- SnSb2Te4, sheet, two layers, parallel, Te over Sb: rev-vdW-DF2 ionization potential 4.89 eV
- InS, 2D sheet: MS2 ionization potential 6.60 eV
- InGaTe2, sheet: PBEsol+D3(BJ) (remark: doubtful) ionization potential 5.20 eV
- Sb<sub>2</sub>Se<sub>3</sub>, 2D sheet, bilayer, 180° twist, Se above subsurface Se: PBE0@PBE ionization potential 5.43 eV
- CdF<sub>2</sub>, 2D sheet, 180°-twisted bilayer, F-on-Cd stacking: DFT (LDA) (remark: doubtful) ionization potential 8.82 eV
- InGaSTe, sheet, two layers, turned 180°, S over a hollow: DFT (LDA) (remark: doubtful) ionization potential 4.96 eV
- PbSe, 2D sheet, parallel-stacked bilayer with Pb in the hollow position: rVV10 (remark: doubtful) ionization potential 6.01 eV
- WS<sub>2</sub>, 2D sheet: DFT (LDA) ionization potential 5.95 eV
- GeBiSbTe4, atomically thin sheet: r2SCAN+rVV10 (remark: doubtful) ionization potential 5.37 eV
- BiSbSeTe<sub>2</sub>, 2D sheet, bilayer, 0° twist, Te atop Te: hybrid DFT (HSE06) (remark: doubtful) ionization potential 5.11 eV
- SnS<sub>2</sub>, 2D sheet, 2L, θ = 180°, S atop S: PBE+D3(BJ) ionization potential 6.74 eV
- WSe<sub>2</sub>, 2D sheet, parallel-stacked bilayer, Se on top of W: DFT (PBE) (remark: doubtful) ionization potential 4.87 eV
- BiSbTe<sub>3</sub>, 2D sheet: HSEsol (remark: doubtful) ionization potential 5.52 eV
- MoSeTe, 2D sheet: vdW-DF (remark: doubtful) ionization potential 5.75 eV
- ZrS<sub>2</sub>, 2D sheet: r2SCAN+rVV10 ionization potential 6.72 eV
- ordered In<sub>0.5</sub>Ga<sub>0.5</sub>S, 2D sheet, bilayer, 180° twist, S above a hollow site: HSE06@PBE (remark: doubtful) ionization potential 6.15 eV